{"formula": "TiCoP", "sg": "Pnma", "xc": "r²SCAN", "total magnetic moment per atom [μB/atom]": 0.00}
{"formula": "Th3Si3Br2", "sg": "C2/m", "xc": "r2SCAN+rVV10", "atomic volume [Å3/atom]": 25.1}
{"formula": "ScTiRh5P2", "sg": "P4/mmm", "xc": "r²SCAN", "solar absorption efficiency of a flat surface [%]": 40, "−ε1/ε2 at 450 nm": 0.25, "optical reflectivity at a wavelength of 450 nm [%]": 61, "450 nm reflectivity contrast between light polarizations [points]": 1}
{"formula": "W2NiB2", "sg": "Immm", "xc": "r²SCAN", "theoretical density [g/cm³]": 14.54, "energy relative to competing phases [meV per atom]": -36, "cohesion energy [eV per atom]": 7.05, "total density of states (TDOS) at EF [per eV per atom]": 0.29}
{"formula": "TbNiIn2", "sg": "Cmcm", "xc": "PBEsol, at 300 K with vibrations", "PBEsol volume at room temperature including vibrational effects [Å3/atom]": 20.34}
{"formula": "HfMoNi6", "sg": "P-6m2", "xc": "r²SCAN", "atomic volume [Å3/atom]": 12.1}
{"formula": "CaTlGa", "sg": "P-6m2", "xc": "r²SCAN", "total magnetic moment per atom [μB/atom]": 0.00}
{"formula": "ThBeGe", "sg": "P-6m2", "xc": "r²SCAN", "total magnetic moment per atom [μB/atom]": 0.00}